Calculated properties

[DFT-r2SCAN] a-InGaZnO (In:Ga:Zn = 1:2:1), O atom (bonded to 1 In, 1 Ga and 1 Zn; 2.69 Å from the defect) at an O vacancy holding one H (charge +1; as H on metal; the missing O was bonded to 1 In, 2 Ga and 1 Zn; nearest metals Zn at 1.9 Å, In at 2.0 Å, Ga at 2.4 Å, Ga at 2.9 Å and Ga at 3.2 Å) (remark: not checked against measurements; a learned potential made the glass; includes a lasting rearrangement of the glass; without the cell's charged background, about 0.2 eV higher per unit of positive charge; with the core hole its sign may differ): initial-state O 1s core-level binding energy shift relative to the O average in the defect-free film = -0.31 eV, O 1s binding energy shift in the initial-state approximation, relative to the same atom without the defect = -0.01 eV
[one-shot HSE06 on r2SCAN+rVV10 orbitals and geometries] free-standing ZrO2 slab (parent phase: tetragonal P42/nmc, orientation: (110), cation layers: 5), indexed on a 3.6 × 3.6 × 5.2 Å cell, bare, held to its symmetry (remark: not checked against measurements; keeps its phase only while its symmetry is held): E_surf (mean of both faces) = 1.9 J/m², ΔE_tot w.r.t. the bulk P21/c phase = 714.2 meV per cation
[rev-vdW-DF2] H elimination from cyclo[CH2CHCHCHCHCHCHCH]* to give cyclo[CCH2CHCHCHCHCHCH]* + H* on the Si-terminated (011) face of PtSi (b < a < c) (remark: not checked against measurements): energy of reaction with all species adsorbed separately = -0.25 eV
[HSE06-D3(BJ)//r2SCAN+rVV10] Cu2O(100) with 5.6 bridging OH per nm² (a model of copper's native oxide), reaction C4H12NOSi* + H* → C4H13NOSi at a full inhibitor layer of bis(dimethylamino)dimethylsilane (bound by SiMe2(NMe2)2 + H* → SiC4H12N* + C2H7N; 1.4 per nm²), 1.43 nm² cell (remark: r2SCAN+rVV10 missed its lab check on layers' densities and losses; a higher saddle may lie on the way; the saddle may be that of another motion): Ea = 2.63 eV
[transition-state theory on rev-vdW-DF2//r2SCAN+rVV10] pristine Ru(0001), reaction [C5H6O2]H* + Ru(EtCp)(dmpd) → [C5H6O2]Ru(EtCp)* + Hdmpd (Ru(EtCp)(dmpd) = (2,4-dimethylpentadienyl)(ethylcyclopentadienyl)ruthenium) at a full inhibitor layer of acetylacetone (enol) (bound by Hacac → C5H7O2* + ½ H2; 2.5 per nm²), 1.57 nm² cell, gas at 10 Pa (remark: not checked against measurements; from a constrained structure, not a true saddle; the top may be a constrained point on the way into the layer; with estimated vibrations): log10(k/s⁻¹) from the adsorbed state at 250 °C = -5.3
[DFT-r2SCAN] hafnium monosilicide in Pnma, vacancy-mediated Hf self-diffusion jump, 3.33 Å jump with fractional vector -0.35, 0.5, 0.25 (remark: not checked against measurements): saddle-point energy relative to the initial state = 3.41 eV
[DFT-PBEsol] perovskite SrTiO3 with 2 Gd for Sr and 1 Sr vacancy in 4 formula units, lowest arrangement found, stress-free, space group Pm, pseudocubic axes a ≤ b ≤ c (remark: the same calculation in PBEsol on the r2SCAN+rVV10 structure missed its lab check): high-frequency dielectric constant along a = 5.84, ε∞ along b = 5.89, c-axis electronic dielectric constant = 6.18
[DFT-HSE06] wurtzite-structure AlN with 12.5% of its cation sites occupied by Sc, stress-free, one quasi-random Al42Sc6N48 cell (remark: the same calculation in r2SCAN+rVV10 missed its lab check): square of the thickness-mode electromechanical coupling factor kt = 11.0 %
[ωB97M-V//ωB97X-D3(BJ)] gaseous Lu(OH)3, name: trihydroxolutetium: cation energy change on optimisation from the neutral molecule's geometry = -0.64 eV, E(anion//anion) − E(anion//neutral) = -0.23 eV
[HISS] β-gallium oxide in C2/m, silver-on-gallium substitution (Ag_Ga), on the Ga site with 6 O neighbours at a mean 2.00 Å, net spin 2 μB at charge 0 and 1 μB at charge -1 (remark: such values missed their lab check): E(q = 0, Req of q = -1) − E(q = 0, Req of q = 0) = 1.08 eV, Huang–Rhys factor in charge state 0, starting from the geometry of charge state -1 = 22, effective harmonic phonon energy of the q = 0 potential energy curve in the 0/-1 configuration coordinate diagram = 43 meV, E(q = -1, Req of q = 0) − E(q = -1, Req of q = -1) = 1.14 eV, Huang–Rhys factor in charge state -1, starting from the geometry of charge state 0 = 26, effective harmonic phonon energy of the q = -1 potential energy curve in the 0/-1 configuration coordinate diagram = 38 meV
[LAK with a full core hole on r2SCAN geometries] amorphous InGaZnO4 (cooled at 3 K/ps), O atom (neighbours Zn at 1.96 Å (which has 4 O), In at 2.04 Å (4 O), In at 2.13 Å (6 O), Zn at 2.15 Å (3 O); 2.62 Å from the defect) at an O vacancy (charge 0; the missing O was bonded to 1 In, 1 Ga and 2 Zn; nearest metals Zn at 1.7 Å, Ga at 1.8 Å, Zn at 2.3 Å, In at 2.4 Å and Zn at 2.9 Å), 1 eV broadening, energy scale calibrated to ZnO's measured peak (remark: such values missed their lab check; a learned potential made the glass): oxygen K-edge XAS onset (0.25 Mb cross-section threshold) = 531.12 eV, spectral centroid Ec of the oxygen K-edge absorption in the range 528 to 548 eV = 538.28 eV, energy of the 1st of 4 peaks in the oxygen K-edge X-ray absorption spectrum = 534.9 eV, hν at the 2nd of 4 O K-edge absorption maxima = 537.4 eV, hν at O K-edge XAS peak 3 of 4 = 540.1 eV, O K-edge XAS peak position (4th of 4 peaks) = 544.4 eV
[PBE0-D3(BJ)//ωB97X-D3(BJ)] gaseous W(C6H6)⁻, doublet, anion of: (benzene)tungsten (remark: a ground state's spin is unsure): quartet–doublet electronic energy gap (EQ − ED) = 0.14 eV